Simulation summary

L12 NbCo3 by DFT-r2SCAN => avg. Bader charge (Nb) 1.20 e, avg. Bader charge (Co) -0.40 e